{"formula": "Zr4N", "sg": "No. 65", "xc": "DFT-LDA", "volume [Å³ per atom]": 18.5}
{"formula": "Al2PAsO8", "sg": "No. 65", "xc": "r2SCAN meta-GGA", "volume [Å³ per atom]": 8.5}